Al$_{3}$Ga$_{5}$As$_{8}$ (P1), neutral vacant As site ($\mathrm{Va_{As}}$) (site 5 of 8), 32-site supercell | PBE+D3(BJ) (remark: doubtful) | total spin magnetic moment of the cell 0.435 μB | maximum local spin moment 0.054 μB